Compound	Case	Functional	Remark	Fermi level above the amorphous Si3N4 VBM at which charge states +2 and +1 have equal formation energy [eV]	Fermi level above the amorphous Si3N4 VBM at which charge states +1 and 0 have equal formation energy [eV]	Fermi level above the amorphous Si3N4 VBM at which charge states -1 and -2 have equal formation energy [eV]
near-interface P_Si defect on a Si DB site (three N neighbors) in the SiO2/Si3N4 stack	6.8 Å into the amorphous Si3N4 from interface 1	hybrid DFT (HSE06)	one site in one model; a metastable level; this method missed its lab check	2.08	1.17	3.02